Ca2CuZn7 (P-4m2) by r2SCAN meta-GGA -> states at the Fermi level 0.48 per eV per atom